| Crystal | Space group | Case | Functional | Remark | Result |
|---|---|---|---|---|---|
| amorphous HfO2 with 6.7 F per nm² | - | C atom (bonded to 3 H and N; one of 2 alike) of intact adsorbed HNMe2, coverage 0.84 per nm² | PBEsol ΔSCF on r²SCAN+rVV10 geometries | not checked against measurements; one small patch, and a learned potential made the glass; the surface is metastable, as it has a lower form; a bond of the surface opens | core-level C 1s binding-energy shift relative to C bonded to 3 H and N in gaseous HNMe2 0.07 eV |
| INT3 of Si-N bond cleavage in the Si₃N₄ cluster model Si(NHSiH3)3-NH2 by NH3 in aqueous solution | - | 3 further explicit waters, etchant at 1 mol/L, associative path; at this point: adduct | ωB97M-V/SMD//B3LYP-D4 | - | WBI of the Si–N bond to the leaving group 0.40; intrinsic atomic orbital (IAO) charge on the Si center 1.66 e; charge of the departing N atom in the intrinsic atomic orbital basis -0.74 e; WBI(Si–O, new bond) 0.52 |
| surface step RhCl(PF3)2* + Si* → Rh(PF3)2* + SiCl* on the (211) face of rhodium | - | - | r²SCAN+rVV10//rev-vdW-DF2 | the same calculation in rev-vdW-DF2 missed its lab check; a bond is so stretched that an adsorbate may be little more than its pieces; a lower path, on which other bonds change too, may exist; the barrier may be far too high, as the path may not begin at the reactant's lowest pose; the slab's lower magnetic state isn't used | E_act vs. separately adsorbed reactants 1.75 eV |
| amorphous indium gallium zinc oxide with an atomic ratio of In:Ga:Zn = 1:3:6 | - | Zn atom (bonded to 4 O; 3.97 Å from the defect) at interstitial H (charge -1; as a hydroxyl; nearest metals Zn at 2.6 Å, Zn at 2.7 Å, Zn at 2.9 Å, Ga at 3.0 Å and In at 3.2 Å) | HSE06 on r²SCAN geometries | such values missed their lab check; a learned potential made the glass; it may ionize in a larger cell; metals trap two of the electrons, and in HSE06 such forms are almost never as stable as charge +1 | ⁶⁷Zn NMR quadrupolar coupling parameter C_Q 27.9 MHz |
| rhombohedral LaAlO3 | R-3c | Bi on Al's site, net spin 1 μB at charge +1 and 0 μB at charge 0 | DD-r²SCAN | one charge is never the lowest (negative U); such barriers missed their lab check, and real ones can be far lower | classical electron trapping barrier from configuration-coordinate potential energy curves, defect charge +1 before capture 1.22 eV; E_b (Marcus), electron capture, q = +1 0.50 eV; classical hole capture barrier at charge 0 from the configuration coordinate diagram 1.31 eV; Marcus barrier height for hole trapping at the defect with charge 0 0.87 eV |
| β-Si3N4(0001) surface with 6.0 NH2 groups and 6.0 NH groups per nm² | - | etch step (*N)SiF3 + COF2(g) → *N(COF) + SiF4(g) (COF2 breaking the last Si-N back bond; once the site has reacted with 2 HF; the site also has a dative bond), simulation box with 1.50 nm² in-plane area | HSE06-D3(BJ)//r²SCAN+rVV10 | r2SCAN+rVV10 missed its lab check on barriers; a higher saddle may lie on the way; a lower path may exist; other bonds change too; the by-product is still bonded; the reference surface relaxed to a lower form; the saddle covers only a later part of the step; the saddle covers only part of the step | reverse activation energy relative to the adsorbed products 3.25 eV |
| amorphous indium gallium zinc oxide with an atomic ratio of In:Ga:Zn = 3:2:1 | - | Zn atom (bonded to 4 O at 1.93 to 1.98 Å), defect-free, melt-quenched sample 6 | DFT-r2SCAN | such values missed their lab check; a learned potential made the glass | ⁶⁷Zn NMR quadrupolar coupling parameter C_Q -13.3 MHz; electric field gradient asymmetry parameter 0.35 |
| C | Fd-3m | B on C's site next to Mg on C's site, charge +1, spin 1, about C3v symmetry, nucleus: C with 4 C at 1.53 to 1.55 Å, 2.34 Å from the atom with the most spin, mean of 3 alike | DFT-HSE06 | - | ¹³C hyperfine A-tensor eigenvalue closest to zero 9.12 MHz; intermediate-magnitude principal value of the ¹³C hyperfine tensor 9.27 MHz; principal ¹³C hyperfine coupling constant of largest magnitude 16.5 MHz; core spin-polarisation contribution to the ¹³C Fermi contact term -2.34 MHz |
| interstitial O2 in amorphous In-Zn-O (In:Zn = 1:5) | - | void-adjacent site average, E_F = E_CBM, vs. O2(g) | HISS | a learned potential made the glass; not checked against measurements, and a related check on crystals missed; without dispersion | energy required to form the defect in charge state 0 1.61 eV |
| outward diffusion of Cl at the Co/Si-terminated CoSi2(110) surface | - | 1.2 Cl atoms/nm², from its most stable site up to 2.15 Å deep to that on the surface | BEEF-vdW on rescaled rev-vdW-DF2 geometries | not checked against measurements; metastable, as a structure with a displaced host atom lies over 1 eV lower; a lower route may have been missed; the saddle leads to a state with a displaced host atom; not the effective barrier, as the route passes a lower minimum that would trap the atom | saddle-point energy relative to the initial site, ZPE not included -0.01 eV |
| hydroxylated α-cristobalite SiO2(101) (single silanols, 4.9 OH/nm²) | - | reaction O-SiMe(OMe)2* + H2O → O-SiMe(OH)(OMe)* + MeOH (co-reactant's ligand exchange; following O-H* + SiMe(OMe)3 → O-SiMe(OMe)2* + MeOH; the grafted Si is bonded to one O of the surface), simulation box cross-sectional area: 1.63 nm2 | HSE06-D3(BJ)//r²SCAN+rVV10 with a ωB97M-V cluster correction | r2SCAN+rVV10 missed its lab check on barriers; a higher saddle may lie on the way | E_act (adsorbed reactants → TS) 1.39 eV; E_TS relative to the separated reactants 0.69 eV; reverse activation energy relative to the adsorbed products 1.37 eV |
| amorphous In-Zn-O with In:Zn = 2:1 | - | O atom (bonded to 2 In and 2 Zn at 1.96 to 2.35 Å), defect-free, melt-quenched sample 5 | HSE06 on r²SCAN geometries | such values missed their lab check; a learned potential made the glass | ¹⁷O quadrupolar coupling constant C_Q -2.84 MHz |
| rhombohedral indium gallium zinc oxide | R3m, no. 160 | Ag(Zn) defect, ordered cell, q = +1, no phonon-electron scattering, n_def = 1e20 cm⁻³, isotropic average | r²SCAN + T-matrix and Boltzmann transport | this method missed its lab check on dopants that give free carriers; the defect's scattering is probably a little low; the real, disordered material conducts heat much less well; probably a little high, from the phonon mesh | relative lowering of the 300 K lattice thermal conductivity 24 %; defect contribution to the thermal resistivity at room temperature 13 m K/kW |
| MgF2(110) | - | reaction Mg* + 2 F* + 2 SiI4(g) → Mg vacancy + MgI2(g) + 2 SiFI3(g) at a top Mg atom (originally bonded to 5 F), periodic surface cell, 1.58 nm² in area | ωB97M-V//r²SCAN+rVV10 | r2SCAN+rVV10 missed its lab check on which materials etch | overall reaction energy, normalized per atom removed 4.25 eV |
| CH2NH2* → CHNH2* + H* step on Al-terminated D0₂₃-ZrAl3(110) | - | - | RPBE//rev-vdW-DF2 | not checked against measurements | ΔE_rxn (species adsorbed separately) 1.07 eV |
| cubic niobium | Im-3m, no. 229 | sheared along [11-1] on (112), cell otherwise free to relax | DFT-r2SCAN | - | length of the most stretched Nb–Nb bond at 0% shear strain 2.861 Å; length of the most stretched Nb–Nb bond at 1.4% shear strain 2.888 Å; length of the most stretched Nb–Nb bond at 3.5% shear strain 2.926 Å |
| scission of the Si–O bond in the borosilicate glass model cluster SiF3-OB(OH)2 by aqueous HF2⁻ | - | with 3 extra explicit water molecules and 1 M etchant, via an associative route | PBE0-D3(BJ)/SMD//B3LYP-D4 | this method missed its lab check | free energy of intermediate 2 (an adduct) with respect to the isolated reactants at 25 °C -19.2 kJ mol⁻¹ |
| the reaction W(CH3)* → W* + CH3* on Si-terminated tetragonal WSi2(112) precovered with 4.8 CH per nm² | - | 1.24 nm² cell | harmonic transition-state theory on r²SCAN+rVV10//rev-vdW-DF2 | the same calculation in rev-vdW-DF2 missed its lab check on clean surfaces' barriers; the layer rearranges into a higher form than its reference, and a lower one may exist; the surface itself rearranges; only an estimate, as no saddle converged | log10 of the reverse rate constant in s⁻¹ at 300 °C, per site at unit coverages -3.1 |
| amorphous indium gallium zinc oxide with an atomic ratio of In:Ga:Zn = 5:1:6 | - | In atom (bonded to 6 O; to 5 O without the defect; 3.92 Å from the defect) at an O vacancy holding two H (charge 0; as two H on metals; the missing O was bonded to 1 In and 2 Zn; nearest metals Zn at 1.9 Å, In at 2.1 Å, Zn at 2.1 Å, Zn at 2.8 Å and Zn at 3.0 Å) | DFT-r2SCAN | not checked against measurements; a learned potential made the glass; includes a lasting rearrangement of the glass; with the core hole its sign may differ | initial-state In 1s binding energy relative to the average for indium in the defect-free film 0.06 eV; ΔE_B(In 1s, initial state) with respect to the same site in the defect-free cell -0.32 eV |
| unpassivated (110) face of rutile-structured GeO2 | - | ordered monolayer of the sulfonic acid C18H38O3S (R-SO3H → RSO3* + H*, R = octadecyl, H* on a surface anion), 2.8 molecules/nm², 1 per cell | optB88-vdW on rev-vdW-DF2 geometries | this kind of calculation missed its lab check; sensitive to the slab's thickness; such changes were mostly too negative | work function change upon coating (vacuum level shift, no band bending) -1.91 eV |
| Cl/Si(100) at a coverage of 10.2 atoms/nm² (starting from the clean p(2×2) buckled-dimer surface) | - | one impact of a neutral 35 eV Ar atom, θ = 0°, impact point 0.1 Å from the uppermost Si atom, impact parameter 1.85 Å to an Cl at +1.0 Å and 0.10 Å to an Si at 0 Å relative to the top, T_s = 0 K | r²SCAN+rVV10 on r²SCAN geometries | not checked against measurements; one trajectory, not a mean | net energy change of the relaxed slab plus any departed species at rest, relative to the pristine slab and the free projectile 1.92 eV |
| O3 adsorbed on GaN(10-10) with one OH on each top Ga and one H on each top N | - | undissociated, 1.01 molecules/nm² | HSE06-D3//r²SCAN+rVV10 | not checked against measurements | electronic adsorption energy ΔE_ads, exothermic negative -0.27 eV |
| rutile-type TiO2 with 1 In and 1 Ta substituted on the Ti sublattice per 16-formula-unit cell | - | lowest-energy config. found, stress = 0, SG Cm, ideal rutile axes, a ≤ b | DFT-PBEsol | the same calculation in PBEsol on the r2SCAN+rVV10 structure missed its lab check; the rutile cell can't hold a distortion that may lower it | clamped-ion permittivity ε_∞,a 6.86; ε_∞ (E ∥ b) 6.86; ε_∞ (E ∥ c) 8.05 |
| AlN in the flat-layer P6_3/mmc-type hexagonal structure (planarity imposed), with Li on 16.7% and Ta on 16.7% of cation sites | - | cell and ions relaxed to zero stress, single Al32Li8Ta8N48 SQS cell | r²SCAN+rVV10 | - | average Bader charge per Al atom 2.52 e; average Bader charge per Li atom 0.88 e; average Bader charge per Ta atom 2.54 e; average Bader charge per N atom -2.25 e |